- C1 Gd1 Rh3 [Pm-3m, no. 221]: DFT (r2SCAN) dω_max/dP 8.0 cm-1/GPa, mode Grüneisen parameter γ(ω_max) 5.49, minimum mode Grüneisen parameter for frequencies at or above 50 cm-1 0.8, bulk modulus of elasticity 209 GPa